r2SCAN predicts that an O atom (bonded to 1 Ga and 3 Zn; 3.43 Å from the defect) at interstitial H (charge -1; as a hydroxyl; nearest metals Zn at 2.6 Å, In at 2.6 Å, Ga at 2.6 Å, Zn at 2.6 Å and Ga at 2.7 Å) in amorphous multicomponent oxide with In, Ga and Zn cations in a mole ratio of 5:1:3 (remark: such values missed their lab check; a learned potential made the glass; it may ionize in a larger cell; metals trap two of the electrons, and in HSE06 such forms are almost never as stable as charge +1; includes a lasting rearrangement of the glass) has a quadrupole coupling C_Q of ¹⁷O of 3.11 MHz and a field-gradient asymmetry η of 0.53.